DFT results

PBEsol predicts that a (101̄0)-oriented YAgSi surface (P6̄2m) (18.0 Å thick film) has a density of states within about 0.2 eV of the Fermi level of 0.243 states/eV per atom.

PW91 gives a (100) slab of tin antimonide (SnSb) (P4/mmm) (15.5 Å thick film) a density of states within about 0.2 eV of the Fermi level of 0.534 states/eV per atom.

PBEsol predicts that EuIn₂Bi₂ (P3̄m1) (remark: doubtful) has a density of states within about 0.2 eV of the Fermi level of 0.533 states/eV per atom and a spin polarisation near the Fermi level of 36.98 %.

PBEsol gives α-tin (Fd3̄m) a density of states within about 0.2 eV of the Fermi level of 0.070 states/eV per atom.

PBE gives LiFeAs (P4/nmm) a density of states within about 0.2 eV of the Fermi level of 0.603 states/eV per atom, a spin polarisation near the Fermi level of -50.27 % and a largest spin moment on one atom of 0.467 μB.

PBEsol gives a (100)-oriented Ti₂Cu surface (I4/mmm) (5.8 Å thick film) a density of states within about 0.2 eV of the Fermi level of 1.308 states/eV per atom.

r2SCAN predicts that a (010)-oriented MnCoP surface (Pnma) (5.1 Å thick film) has a density of states within about 0.2 eV of the Fermi level of 0.744 states/eV per atom, a spin polarisation near the Fermi level of -26.24 % and a largest spin moment on one atom of 3.537 μB.

PBEsol predicts that a (100)-oriented B19 TiPt surface (Pmma) (6.9 Å thick film) has a density of states within about 0.2 eV of the Fermi level of 1.250 states/eV per atom.